DFT results

## CuPd2Sc3(110) (space group P4/mmm), 4.6 Å thick layer
DFT (PBEsol) results
surface formation energy: 1.33 J/m²

## In2GaN3 (space group P-4m2), Sn substituting for In (site 3 of 3), 1 in 16
DFT (r2SCAN) results
calculated largest gap near EF: 0.236 eV
calculated ε(lowest unoccupied) − ε(highest occupied): 0.000 eV

## ZnAg2AsSe4 (space group I-4)
BEEF-vdW results
calculated band gap Eg: 0.00 eV

## RuWV, slab cut parallel to the (100) plane, roughly 8 Å in thickness, outermost Ru sites occupied by Fe
DFT (LDA) results
net magnetization: 0.30 μB per atom

## Ru2MgGe2 (space group P4/mbm), neutral magnesium on the germanium site, supercell of 30 atoms
DFT (r2SCAN) results
density of states within about 0.4 eV of the Fermi energy: 0.380 states/eV per atom

## YPo (space group Fm-3m)
HISS results
calculated band gap Eg: 0.00 eV

## InZn3Y4 (space group R-3m), neutral interstitial helium, supercell of 32 atoms
r2SCAN+SOC results
density of states within about 0.4 eV of the Fermi energy: 0.643 states/eV per atom

## MoW8 (space group I4/mmm), neutral vacancy on the tungsten sublattice (next to 2 Mo and 6 W), 27-atom supercell, W-rich conditions
DFT (PBEsol) results
remark: doubtful
E_f: 3.48 eV

## In2SrN2(11-20) (space group P63/mmc), 3.5 Å thick layer
DFT (r2SCAN) results
surface formation energy: 0.83 J/m²

## IrBaNaH6 (space group F-43m), titanium-on-iridium substitution, 1/4 substitution
TASK results
net spin magnetization integrated over the cell: 1 μB
largest on-site spin moment: 0.749 μB

## Sn6Nb6Sr (space group P6/mmm), neutral vacancy on the tin sublattice (site 1 of 3), supercell of 26 atoms
r2SCAN-L results
density of states within about 0.4 eV of the Fermi energy: 0.758 states/eV per atom

## RhCs2F4Cl2(100) (space group I4/mmm), 13.8 Å thick layer
HSE03 results
calculated band gap Eg: 1.76 eV